HSE06 predicts that an O vacancy near the interface of ZrO2/SiO2 on Si(001) (0.1 Å into the amorphous SiO2 from interface 3, the second interface of SiO2 with ZrO2, at a site bonded to 3 Zr) (remark: one site in one model; this method missed its lab check) has an isotropic Zr-91 hyperfine coupling constant of the atom with the largest spin density, charge state +1 of -328.6 MHz.